Relaxed structures from a DFT study of gaseous Ti(OtBu)4; name: tetrakis(tert-butoxo)titanium

They can include metastable forms and fragments. An ion may have rearranged or come apart. Learned potentials proposed many of the starting structures.

The neutral form of Ti(OtBu)4 (16 C, 36 H, 4 O and 1 Ti atoms, singlet), relaxed in ωB97X-D3(BJ):
57
pbc="F F F"
Ti -0.084 0.437 -0.104
C 2.115 -2.53 0.458
C 2.127 -1.199 1.211
C 3.205 -0.267 0.651
C 2.321 -1.422 2.712
O 0.854 -0.582 1.037
H 3.082 -3.049 0.556
H 1.326 -3.187 0.856
H 1.919 -2.357 -0.612
H 4.208 -0.703 0.781
H 3.033 -0.089 -0.422
H 3.177 0.703 1.171
H 1.513 -2.056 3.11
H 3.286 -1.913 2.916
H 2.3 -0.459 3.246
C -1.843 -2.576 -0.742
C -2.483 -1.429 0.045
C -3.917 -1.181 -0.425
C -2.44 -1.716 1.548
O -1.744 -0.238 -0.209
H -2.38 -3.522 -0.57
H -1.862 -2.357 -1.82
H -0.795 -2.71 -0.43
H -4.354 -0.332 0.122
H -3.929 -0.941 -1.5
H -4.546 -2.07 -0.256
H -2.891 -0.882 2.107
H -1.397 -1.833 1.88
H -2.994 -2.638 1.788
C -0.929 4.143 1.51
C -0.35 2.752 1.776
C -1.33 1.904 2.594
C 1.002 2.847 2.487
O -0.14 2.134 0.51
H -0.234 4.729 0.889
H -1.101 4.686 2.454
H -1.885 4.058 0.973
H -0.907 0.903 2.779
H -2.277 1.785 2.046
H -1.541 2.373 3.567
H 1.412 1.838 2.648
H 0.902 3.344 3.466
H 1.713 3.42 1.873
C 1.071 -1.232 -3.375
C 0.644 0.213 -3.104
C -0.794 0.456 -3.569
C 1.607 1.198 -3.769
O 0.712 0.436 -1.703
H 1.044 -1.456 -4.453
H 0.397 -1.932 -2.857
H 2.096 -1.4 -3.01
H -1.485 -0.225 -3.048
H -1.095 1.49 -3.34
H -0.889 0.295 -4.654
H 2.631 1.037 -3.398
H 1.606 1.072 -4.864
H 1.312 2.232 -3.533

The cation of Ti(OtBu)4 (16 C, 36 H, 4 O and 1 Ti atoms, charge +1, doublet), relaxed in ωB97X-D3(BJ):
57
pbc="F F F"
Ti -0.031 0.375 -0.152
C 1.995 -2.533 0.616
C 2.228 -1.157 1.237
C 3.376 -0.419 0.552
C 2.431 -1.249 2.747
O 1.019 -0.388 1.026
H 2.881 -3.171 0.753
H 1.135 -3.03 1.09
H 1.803 -2.439 -0.465
H 4.318 -0.971 0.682
H 3.18 -0.314 -0.526
H 3.506 0.585 0.986
H 1.566 -1.735 3.224
H 3.331 -1.839 2.975
H 2.558 -0.247 3.185
C -2.083 -2.596 -0.887
C -2.509 -1.467 0.049
C -3.918 -0.973 -0.268
C -2.363 -1.871 1.514
O -1.613 -0.357 -0.196
H -2.738 -3.47 -0.755
H -2.147 -2.274 -1.937
H -1.048 -2.906 -0.672
H -4.187 -0.127 0.382
H -3.987 -0.648 -1.317
H -4.648 -1.78 -0.105
H -2.667 -1.048 2.178
H -1.32 -2.141 1.739
H -3.001 -2.739 1.735
C -1.262 4.128 1.674
C -0.561 2.771 1.747
C -1.266 1.741 2.628
C 0.937 2.981 2.264
O -0.306 2.3 0.484
H -0.709 4.82 1.023
H -1.34 4.563 2.681
H -2.277 3.995 1.271
H -0.691 0.805 2.689
H -2.263 1.526 2.216
H -1.389 2.14 3.645
H 1.458 2.016 2.306
H 0.819 3.4 3.275
H 1.468 3.689 1.617
C 1.122 -1.254 -3.334
C 0.729 0.209 -3.144
C -0.674 0.491 -3.674
C 1.765 1.154 -3.746
O 0.716 0.462 -1.719
H 1.157 -1.503 -4.406
H 0.39 -1.919 -2.851
H 2.117 -1.447 -2.905
H -1.412 -0.162 -3.185
H -0.952 1.54 -3.49
H -0.717 0.31 -4.759
H 2.758 0.966 -3.312
H 1.827 1.005 -4.834
H 1.489 2.202 -3.554

The anion of Ti(OtBu)4 (16 C, 36 H, 4 O and 1 Ti atoms, charge -1, doublet), relaxed in ωB97X-D3(BJ):
57
pbc="F F F"
Ti 0.001 0.003 0
C -3.833 0.458 1.725
C -2.349 0.075 1.836
C -2.199 -1.258 2.588
C -1.581 1.178 2.585
O -1.839 -0.074 0.536
H -3.932 1.409 1.178
H -4.375 -0.318 1.16
H -4.306 0.569 2.717
H -1.135 -1.539 2.62
H -2.585 -1.194 3.621
H -2.751 -2.049 2.055
H -0.522 0.896 2.691
H -1.622 2.119 2.014
H -1.997 1.351 3.593
C -1.164 2.446 -1.796
C 0.244 2.707 -1.233
C 0.341 4.154 -0.726
C 1.291 2.456 -2.33
O 0.501 1.848 -0.152
H -1.41 3.144 -2.615
H -1.231 1.418 -2.186
H -1.915 2.551 -0.997
H 1.34 4.328 -0.293
H 0.172 4.887 -1.535
H -0.407 4.322 0.066
H 2.301 2.646 -1.931
H 1.237 1.403 -2.65
H 1.133 3.107 -3.209
C 2.711 0.564 2.344
C 2.485 -0.697 1.494
C 3.198 -0.538 0.139
C 3.027 -1.935 2.225
O 1.106 -0.875 1.298
H 3.784 0.753 2.527
H 2.277 1.434 1.826
H 2.204 0.452 3.317
H 2.833 0.364 -0.377
H 4.292 -0.448 0.263
H 2.979 -1.404 -0.505
H 2.854 -2.834 1.612
H 2.492 -2.065 3.179
H 4.109 -1.851 2.433
C 0.462 -2.681 -3.235
C -0.38 -2.083 -2.097
C -0.453 -3.079 -0.925
C -1.8 -1.769 -2.595
O 0.233 -0.89 -1.681
H 1.48 -2.895 -2.872
H 0.541 -1.952 -4.058
H 0.022 -3.615 -3.627
H -0.884 -4.046 -1.24
H -1.08 -2.667 -0.118
H 0.554 -3.251 -0.514
H -1.751 -1.059 -3.437
H -2.33 -2.678 -2.932
H -2.375 -1.301 -1.78
